DFT results

Crystal	Symmetry	Method	Result	experiment
orthorhombic Na4(SeO4)2·3H2O	Fdd2	r²SCAN shifted to the HSE06 gap	n (E ∥ a, λ = 589 nm) 1.58; refractive index at 589 nm for light polarized along b 1.58; index of refraction along c at a wavelength of 589 nm 1.57	-
monoclinic NaCuF3	P21/c	r²SCAN+U	calculated energy band gap 2.5 eV	-
tetragonal SrCuAuSn2	I-4m2	DFT-r2SCAN	Cu 3d electron count per atom (filled states) 9.8; centroid of the occupied Cu 3d PDOS (EF = 0) -2.95 eV; Au 5d electron count per atom (filled states) 9.7; centroid of the occupied Au 5d PDOS (EF = 0) -5.10 eV; Sn 5s electron count per atom (filled states) 1.6; centroid of the occupied Sn 5s PDOS (EF = 0) -7.58 eV	-
La5AsP4	Immm	r²SCAN+rVV10	elastic stiffness constant C11 137 GPa; elastic stiffness constant C12 28.0 GPa; elastic stiffness constant C13 65.2 GPa; elastic stiffness constant C22 175 GPa; elastic stiffness constant C23 27.9 GPa; elastic stiffness constant C33 137 GPa	-
VMoAu	C2/m	DFT-r2SCAN	formation energy per atom 0.0 eV/atom	-
Rb2SnTe5	I4/mcm	r²SCAN+rVV10	G 11.9 GPa; Young modulus 29.9 GPa; Poisson ratio 0.25; mass per unit volume 5.28 g/cm^3; bulk modulus 19.6 GPa; universal anisotropy index A^U 0.40	Rb2SnTe5 (tetragonal): density 5.31 g/cm³ (X-ray density)
NaGeS2	P2/m	DFT-r2SCAN	minimum germanium–sulfur bond distance d_min 2.15 Å; minimum sodium–sulfur bond distance d_min 2.81 Å	-
hexagonal Sc3Pt3CuGe2	P-62m	DFT-r2SCAN	Vzz at the Sc nucleus -0.95 ×10²¹ V/m²; Sc quadrupolar asymmetry parameter ηQ 0.78; absolute value of the nuclear quadrupole coupling constant of scandium 5.04 MHz; highest-frequency Sc NQR line 1.01 MHz; Vzz at the Cu nucleus -4.95 ×10²¹ V/m²; Cu quadrupolar asymmetry parameter ηQ 0.00	-
rhombohedral Gd6WO12	R-3	DFT-r2SCAN	mean atoms-in-molecules (AIM) charge on Gd 2.15 e; mean atoms-in-molecules (AIM) charge on W 3.16 e; mean atoms-in-molecules (AIM) charge on O -1.34 e	-
rhombohedral Ca3RhZn8	R3m	DFT-r2SCAN	unscreened Drude plasma energy 3.40 eV; lowest plasmon frequency 12.38 eV; LSPR quality factor −ε′/ε″ (λ = 633 nm) 0.35; fraction of incident sunlight absorbed by an opaque specimen 34 %; visible light transmittance of a 10 nm film 25 %; spectral extent of optical hyperbolicity 0.00 eV	-
rhombohedral BiRhO3	R3c	DFT-r2SCAN	electron effective mass in the ab plane 0.97 m₀; electron effective mass along c 1.3 m₀	-
tetragonal Zr2GaSb3	P-4m2	DFT-r2SCAN	intraband plasma frequency 3.88 eV; √⟨v_F²⟩ 6.34 ×10⁵ m/s; ρ0λ product 22.6 ×10⁻¹⁶ Ω m²; lowest plasma frequency ωp 1.69 eV; maximum Drude plasma frequency 4.59 eV; ρλ product along the best axis 16.2 ×10⁻¹⁶ Ω m²	-
monoclinic MnF5	P21	r²SCAN+U+rVV10	electron effective mass along b 3.8 m₀; me* along a 6.4 m₀	-
LaMo2O7F	P2/c	DFT-r2SCAN	energy offset between the first and second valence bands 0.00 eV	-
monoclinic Na2GeIr2S6	C2/m	DFT-r2SCAN	minimum iridium–sulfur bond distance d_min 2.37 Å; minimum germanium–sulfur bond distance d_min 2.43 Å; minimum sodium–sulfur bond distance d_min 2.85 Å	-
trigonal Sn4SbTe7	P-3m1	r²SCAN+rVV10	Im ε_inter at ħω = 0.5 eV 55; Im ε_inter at ħω = 0.75 eV 23; Im ε_inter at ħω = 1 eV 9.8; Im ε_inter at ħω = 1.25 eV 9.8; Im ε_inter at ħω = 1.5 eV 15; Im ε_inter at ħω = 2 eV 31	-
Ni7GaB2	I4/mmm	DFT-r2SCAN	abs. cross section per particle volume (small sphere in water, 400–700 nm) 16 μm²/μm³; abs. cross section per particle volume (small sphere in water, 700–1350 nm) 4.0 μm²/μm³	-
ScSnF7	P21/c	DFT-r2SCAN	b-axis hole mass mh,b 40 m₀	-
monoclinic KLiCeBr5	C2/c	r²SCAN+U	Vzz at the K nucleus 1.89 ×10²¹ V/m²; K quadrupolar asymmetry parameter ηQ 0.37; absolute value of the nuclear quadrupole coupling constant of potassium 2.76 MHz; highest-frequency K NQR line 1.41 MHz; Vzz at the Li nucleus 0.024 ×10²¹ V/m²; Li quadrupolar asymmetry parameter ηQ 0.39	-
Hf3Ni3Bi4	I-43d	DFT-r2SCAN	elastic stiffness constant C11 207 GPa; elastic stiffness constant C12 73.0 GPa; elastic stiffness constant C44 50.7 GPa	-
TiF3	C2/c	DFT-HSE06	calculated Eg (direct) 2.72 eV	-
monoclinic CaMg2SnCl8	P2/m	r²SCAN+rVV10	atomic volume 25 Å³/atom	-
TbRhSb	Pnma	DFT-r2SCAN	(ρλ)_max (worst transport axis) 35.5 ×10⁻¹⁶ Ω m²	-
triclinic Rb4CuSi2O7	P-1	DFT-r2SCAN	magnetic moment 0.0 μB per atom	-
orthorhombic GaPSe2S2	P222	r²SCAN+rVV10	atomic volume 27 Å³/atom	-
NbPt6Ag	P4/mmm	DFT-r2SCAN	bulk modulus B 240 GPa	-
tetragonal Y2ScSi2	P4/mbm	DFT-r2SCAN	Y 4d electron count per atom (filled states) 2.2; centroid of the occupied Y 4d PDOS (EF = 0) -2.03 eV; Sc 3d electron count per atom (filled states) 1.6; centroid of the occupied Sc 3d PDOS (EF = 0) -1.43 eV; Si 3p electron count per atom (filled states) 3.2; centroid of the occupied Si 3p PDOS (EF = 0) -2.55 eV	-
cubic Sc6Zn2CN	Fm-3m	DFT-r2SCAN	bulk modulus B 106 GPa	-
AgMgZnF6	C2/c	DFT-r2SCAN	elastic stiffness constant C11 137 GPa; elastic stiffness constant C12 70.1 GPa; elastic stiffness constant C13 61.2 GPa; elastic stiffness constant C22 115 GPa; elastic stiffness constant C23 55.3 GPa; elastic stiffness constant C33 80.7 GPa	-
monoclinic BaMg3Ge2	C2/m	DFT-r2SCAN	mean atoms-in-molecules (AIM) charge on Ba 1.20 e; mean atoms-in-molecules (AIM) charge on Mg 1.41 e; mean atoms-in-molecules (AIM) charge on Ge -2.72 e	-
monoclinic SrBiCuSe3	P21/m	r²SCAN+rVV10	Bi 6s electron count per atom (filled states) 2.0; centre of gravity of the occupied Bi 6s states with respect to the top of the valence band -10.93 eV; Bi 6p electron count per atom (filled states) 2.2; Cu 3d electron count per atom (filled states) 9.8; centre of gravity of the occupied Cu 3d states with respect to the top of the valence band -1.97 eV; Se 4p electron count per atom (filled states) 4.9	-
monoclinic CsFeI4	P21/c	r²SCAN+U+rVV10	electron effective mass along b 8.9 m₀; electron mass 9° off the [101] direction 31 m₀; electron mass 17° off the [10−1] direction 42 m₀	-